Calculated properties

At the PBEsol+DMFT at 600 K with a fixed double counting, paramagnetic level, monoclinic TiV5 (C2/m) (double counting: fixed, bands: pbesol, kelvin: 600) shows a paramagnet's gap by DMFT of 0.0 eV, a mass enhancement by DMFT of 1.36, an electronic heat capacity coefficient γ by DMFT, per formula unit of 41.1 mJ/(mol K²), a paramagnet's largest lasting local moment along one axis by DMFT of 0.49 μB and a largest instantaneous local moment along one axis by DMFT of 1.99 μB.
At the r2SCAN level, cubic La12Ni6Zn (Im-3) shows a bulk modulus of 38 GPa.
According to r2SCAN, β-Sn has a bulk modulus of 54 GPa. When it is measured, the bulk modulus is 58.2 GPa (cast).
According to r2SCAN+rVV10, monoclinic BaSeF (C2/m) has a magnetic moment of 0.00 μB/atom.
According to r2SCAN, orthorhombic Al4CO4 (Cmc2_1) has a density of 2.74 g/cm³, an energy above competing phases of -2 meV/atom and a cohesive energy of 6.21 eV/atom.
According to OFR2, breithauptite (NiSb) has a formation energy of -0.28 eV/atom. In experiments on NiSb (P63/mmc), the formation enthalpy is -66.2 kJ/mol, or -0.343 eV/atom (NiAs type, 298 K).
At the r2SCAN+rVV10 level, LiIn2AsS2 (I-4m2) shows a magnetic moment of 0.00 μB/atom.
According to PBEsol+DMFT at 600 K with a fixed double counting, tetragonal MgMnGe (P4/nmm) has a magnetic ions' share of the states at the poorer edge of the gap by DMFT, taken as 0 if there is no gap or a wide band sets it of 0.00 % and a mean lasting moment of the Mn atoms by DMFT of 2.99 μB.
At the r2SCAN+U level, the (112) surface of CsBa2Cr2F11 (I4/mmm) shows a surface energy of 0.47 J/m2.
At the PBEsol+DMFT at 600 K level, orthorhombic Ba2Mn2O5 (Imma) shows a magnetic ions' share of the states at the poorer edge of the gap by DMFT, taken as 0 if there is no gap or a wide band sets it of 0.00 % and a mean lasting moment of the Mn atoms by DMFT of 3.86 μB.
At the HSE06 level, KBi5S8 (Cm) shows a computed least direct gap of 1.80 eV and a density of 5.26 g/cm³.
At the Boltzmann equation in r2SCAN level, cubic Ba2AuBi (Fm-3m) (temperature: 300) shows a mean width of the phonons, as a share of their frequency, at 300 K by the Boltzmann equation in r2SCAN of 20.80 %.
According to HSE06, monoclinic Li2VF5 (C2/c) has a formation energy of -3.24 eV/atom.
At the r2SCAN level, γ-Be2(BO3)F shows a bulk modulus of 132 GPa.
At the r2SCAN level, Mn2RhC (P63/mmc) shows a computed band gap of 0.00 eV.
At the r2SCAN level, a (0001) slab of rhombohedral Sc3Co8Sn (R3m) shows a surface energy of 1.68 J/m2.